According to HSE, ordered Sr0.75Ca0.25Br2 in #139 (+1.5% axial strain in the [001] direction) has a unit-cell parameter a of 7.331 Å, a unit-cell edge length c of 14.91 Å, a density of 3.903 g/cc, an average nearest-neighbor distance of 3.160 Å, a shortest center-to-vertex distance in the Br coordination polyhedron of 3.144 Å and a maximum first-shell Br–neighbour separation r_max of 3.787 Å.
According to r²SCAN, ZrAgGa2 in #123 (biaxially strained by +3% in the (001) plane) has a unit-cell parameter a of 4.339 Å, a unit-cell edge length c of 3.835 Å, a density of 7.785 g/cc, an average nearest-neighbor distance of 2.896 Å, a shortest center-to-vertex distance in the Ag coordination polyhedron of 2.896 Å and a maximum first-shell Ag–neighbour separation r_max of 3.068 Å.
At the r²SCAN level, Na2ScSbSe4 in #10 shows a unit-cell parameter a of 7.044 Å, a b lattice parameter of 4.021 Å, a unit-cell edge length c of 7.280 Å, a density of 4.487 g/cc, an average nearest-neighbor distance of 2.826 Å and a lattice parameter β (conventional cell) of 108.5 °.
At the r²SCAN level, CdZn2Te3 in #9 (biaxially strained by +0.75% in the (001) plane) shows a unit-cell parameter a of 7.717 Å, a b lattice parameter of 13.40 Å, a unit-cell edge length c of 7.617 Å, a density of 5.599 g/cc, an average nearest-neighbor distance of 2.685 Å and a shortest center-to-vertex distance in the Te coordination polyhedron of 2.653 Å.
According to r²SCAN, Ga2NAs in #156 (biaxially strained by -0.5% in the (0001) plane) has a unit-cell parameter a of 3.566 Å, a unit-cell edge length c of 6.014 Å, a density of 5.725 g/cc, an average nearest-neighbor distance of 2.089 Å, a shortest center-to-vertex distance in the As coordination polyhedron of 2.330 Å and a maximum first-shell As–neighbour separation r_max of 2.452 Å.
At the r²SCAN level, Ga2PN in #123 (biaxially strained by -1.2% in the (001) plane) shows a unit-cell parameter a of 3.316 Å, a unit-cell edge length c of 4.765 Å, a density of 5.844 g/cc, an average nearest-neighbor distance of 2.345 Å, a shortest center-to-vertex distance in the P coordination polyhedron of 2.345 Å and a maximum first-shell P–neighbour separation r_max of 2.382 Å.
According to HSE, RbTlS2 in #187 has a unit-cell parameter a of 5.143 Å, a unit-cell edge length c of 5.778 Å, a density of 4.440 g/cc and an average nearest-neighbor distance of 2.706 Å.
At the HSE level, Sc2AlN3 in I4/mmm (+1% biaxial strain in the (001) plane) shows a unit-cell parameter a of 3.142 Å, a unit-cell edge length c of 12.90 Å, a density of 4.143 g/cc, an average nearest-neighbor distance of 2.070 Å, a shortest center-to-vertex distance in the Sc coordination polyhedron of 2.093 Å and a maximum first-shell Sc–neighbour separation r_max of 2.311 Å.
According to r²SCAN, ordered Ga0.75Al0.25N in #215 has a unit-cell parameter a of 4.471 Å, a density of 5.427 g/cc, an average nearest-neighbor distance of 1.914 Å, a shortest center-to-vertex distance in the N coordination polyhedron of 1.892 Å and a maximum first-shell N–neighbour separation r_max of 1.951 Å.
At the r²SCAN level, Pd6CuAu2Zn3 in #65 shows a unit-cell parameter a of 4.126 Å, a b lattice parameter of 12.38 Å, a unit-cell edge length c of 6.870 Å, a density of 12.23 g/cc, an average nearest-neighbor distance of 2.623 Å and a shortest center-to-vertex distance in the Pd coordination polyhedron of 2.570 Å.
At the r²SCAN level, ordered Hf0.75Ti0.25P in #156 (7.5 GPa) shows a unit-cell parameter a of 3.567 Å, a unit-cell edge length c of 12.04 Å, a density of 8.855 g/cc, an average nearest-neighbor distance of 2.511 Å, a shortest center-to-vertex distance in the Ti coordination polyhedron of 2.414 Å and a maximum first-shell Ti–neighbour separation r_max of 2.557 Å.
At the r²SCAN level, tetragonal zircon BiVO4 in I41/amd shows a unit-cell parameter a of 7.303 Å, a unit-cell edge length c of 6.442 Å, a density of 6.262 g/cc, an average nearest-neighbor distance of 1.825 Å, a shortest center-to-vertex distance in the Bi coordination polyhedron of 2.387 Å and a maximum first-shell Bi–neighbour separation r_max of 2.508 Å. Measurements on BiVO4 (I41/amd) find a = 7.303, c = 6.458 Å (dreyerite, zircon type) and a density of 6.25 g/cm³ (dreyerite, X-ray).